Calculated properties

[WC] RhGe, (100) film, about 9 Å thick, with Si for the outermost Ge: DOS within ~0.2 eV of EF = 0.606 states/eV per atom
[PBEsol] orthorhombic WMoN2 [Imm2]: DOS within ~0.2 eV of EF = 0.519 states/eV per atom